Computed values

We ran GGA-PBEsol on tetragonal Sr2ZrTiO6 (space group No. 87) and found that its volume is 13 Å³/atom.